First-principles data

- B migration along the Σ5 (210)[001] symmetric tilt grain boundary in fcc Ir: PBEsol (remark: the same calculation in r2SCAN missed its lab check) solute segregation energy from the preferred site in bulk iridium (negative for binding) -1.90 eV